Simulation summary

Calculations on As vacancy close to the GaAs(110)/HfO₂ interface (d = 0.9 Å from interface 1 on the GaAs side, upper GaAs (110) face contacting HfO₂, 3×Ga + 1×Hf coordination) with HSE06 (remark: one site in one model; includes a wider rearrangement of the stack; not converged with the cell's size; this method missed its lab check) yield an E(+1/-1) − E_V, with E_V of GaAs of 0.67 eV, a CTL (+1/-1) depth below the GaAs CBM of 0.58 eV, a thermodynamic charge-state transition energy (+1/-1) measured from the valence band top of amorphous HfO₂ of 4.15 eV and a trap level (+1/-1) below E_C of a-HfO₂ of 1.40 eV.